Computed values

r2SCAN's bands fitted to HSE06's (with spin-orbit coupling) predicts that W7MoTe16 [P-6m2] (temperature: 900, bands: hse06, carriers: electrons, doping: 19) has a band gap of the bands used, in HSE06 with spin-orbit coupling of 1.07 eV.
r2SCAN meta-GGA gives NdZn2Ga2 [I4/mmm] a density of 7.35 g/cm³, an energy above competing phases of -36 meV/atom and a states at Fermi level of 0.24 per eV per atom.
r2SCAN meta-GGA predicts that La2BiV2O8(AsO4) [C2/c] has a shear modulus of 37.6 GPa and a Young's modulus of 102 GPa.
Boltzmann equation in PET-MAD, on a structure that the potential relaxed and DFT didn't gives YGeAsO6 [P312] (temperature: 300) a share of the lattice thermal conductivity that is tunnelling between modes at 300 K by the Boltzmann equation in a learned potential of 1.86 %, a share of the heat-carrying phonons' scattering that is by four-phonon collisions at 300 K by the Boltzmann equation in a learned potential of 2.5 %, a free path beyond which half of the heat is carried at 300 K by the Boltzmann equation in a learned potential of 44.7 nm, a lattice thermal conductivity along a at 300 K by the Boltzmann equation in a learned potential of 16.86 W/(m K), a lattice thermal conductivity along b at 300 K by the Boltzmann equation in a learned potential of 16.86 W/(m K) and a lattice thermal conductivity along c at 300 K by the Boltzmann equation in a learned potential of 12.59 W/(m K).
r2SCAN meta-GGA predicts that Rb3Ba4AgHf2Zr2Nb4O24 [Cmm2] has a shear modulus of 105 GPa and a Young's modulus of 262 GPa.
r2SCAN meta-GGA gives Zn(OH)2·H2O [P31c] (remark: without LO-TO splitting) a highest zone-center phonon of 3632 cm⁻¹.
r2SCAN meta-GGA gives TlNpO4 [P2_1/c] a volume of 17 Å³ per atom.
r2SCAN meta-GGA predicts that RbK3Hg4Sb4Te10Se2 [Pm] has a formation energy of -0.5 eV per atom.
GGA-PBEsol predicts that Pt6InSn [P4/mmm] has a density of 18.24 g/cm³, an energy above competing phases of -3 meV/atom and a states at Fermi level of 0.54 per eV per atom.
r2SCAN meta-GGA gives SmYbHf2Si8C3N11 [P1] a formation energy of -1.3 eV per atom.
r2SCAN+rVV10 gives Pb12Bi2Se15 [Cmcm] a formation energy of -0.6 eV per atom.
HSE06 hybrid DFT gives BaSrF4 [I4_1/amd] a calculated least direct gap of 8.92 eV.
rev-vdW-DF2 gives AsSe2 [P-3m1] a volume of 23 Å³ per atom.
r2SCAN meta-GGA predicts that the CuSF(012) surface [P-1] has a work function of 5.6 eV.
r2SCAN's bands fitted to HSE06's (with spin-orbit coupling) gives PdP2 [Pa-3] (temperature: 600, bands: hse06, doping: 21) a band gap of the bands used, in HSE06 with spin-orbit coupling, negative for an overlap of 0.35 eV.
r2SCAN meta-GGA gives PbPtO2 [Cmcm] a formation energy of -0.7 eV per atom.
r2SCAN meta-GGA gives the VMn2Fe(110) surface [Fm-3m] a work function of 4.7 eV.
r2SCAN meta-GGA predicts that LiAl5S8 [I-4m2] has a bulk modulus of 49 GPa.
r2SCAN meta-GGA predicts that Ta4V5CrGe2 [Amm2] has a largest atomic moment of 0.89 μB, a magnetisation of 0.00 T and a size of the spin polarisation at Fermi level of 0.00 %.
PBEsol+U, of the electrons alone, at long wavelengths predicts that Mg4FeO5 [P21/m] has a refractive index of 1.877 and a birefringence of 0.086.
r2SCAN+rVV10 predicts that KAcS2 [R-3m] has a density of 4.47 g/cm³, an energy above competing phases of -77 meV/atom and a cohesive energy of 4.92 eV/atom.
HSE06 hybrid DFT gives Pb2ZrTiO6 [R3m] a calculated band gap of 3.9 eV.
r2SCAN meta-GGA predicts that a (10-3)-oriented surface of luberoite (Pt5Se4) has a surface energy of 0.7 J/m².
r2SCAN+rVV10 predicts that the WMoSe2S2(10-15) surface [P-6m2] (remark: may be polar) has a surface energy of 1.1 J/m².
HSE06 hybrid DFT gives Zn2AuGaTe4 [I-42m] a calculated least direct gap of 1.24 eV.
G0W0 from r2SCAN, with spin-orbit coupling where it matters, averaged at 300 K, over all directions predicts that ThZr3O8 [P-42m] has a mean hole mass by G0W0 of 1.83 mₑ.
Measurements on Bi2Ge3Te6 (trigonal, R-3m) find a density of 7.111 g/cm³ (calculated from lattice parameters). r2SCAN+rVV10 gives Bi2Ge3Te6 [Cm] a density of 6.93 g/cm³ and a cohesive energy of 3.07 eV/atom.
r2SCAN meta-GGA predicts that MgSc2AlZr2N6 [C2/m] has a volume of 11 Å³ per atom.
G0W0 from r2SCAN predicts that orthorhombic MgSiN2 [Pna2_1] has a calculated excess of the least direct gap over the band gap by G0W0, before the exciton of 0.45 eV.
r2SCAN+rVV10 gives GeBr4 [P21/c] a bulk modulus of 8 GPa.
Boltzmann equation in PET-MAD, on a structure that the potential relaxed and DFT didn't, with Al's mass set to 65.4 predicts that GaAlN2 [Pna2_1] (temperature: 300, mass of: Al, mass: 65.4) has a share of the lattice thermal conductivity that is tunnelling between modes at 300 K by the Boltzmann equation in a learned potential, with one element's mass changed of 0.18 %, a share of the heat-carrying phonons' scattering that is by four-phonon collisions at 300 K by the Boltzmann equation in a learned potential, with one element's mass changed of 4.2 %, a free path beyond which half of the heat is carried at 300 K by the Boltzmann equation in a learned potential, with one element's mass changed of 363.4 nm, a lattice thermal conductivity along a at 300 K by the Boltzmann equation in a learned potential, with one element's mass changed of 177.29 W/(m K), a lattice thermal conductivity along b at 300 K by the Boltzmann equation in a learned potential, with one element's mass changed of 171.68 W/(m K) and a lattice thermal conductivity along c at 300 K by the Boltzmann equation in a learned potential, with one element's mass changed of 180.49 W/(m K).
r2SCAN meta-GGA predicts that LuAlTeO6 [P312] has a density of 6.82 g/cm³, an energy above competing phases of -7 meV/atom and a cohesive energy of 5.60 eV/atom.